Compound; Case; Functional; Remark; ⁶⁷Zn quadrupole coupling constant (C_Q) [MHz]; Asymmetry parameter η of the electric field gradient tensor
InGaZnO₄ quenched into the amorphous state at 3 K ps⁻¹; "Zn atom (bonded to 4 O; 2.68 Å from the defect) at an O vacancy (charge +2; the missing O was bonded to 2 Ga and 1 Zn; nearest metals Ga at 1.9 Å, Ga at 2.0 Å, Zn at 2.7 Å, Zn at 2.8 Å and Zn at 3.2 Å)"; r²SCAN; "such values missed their lab check; a learned potential made the glass"; 29.4; 0.48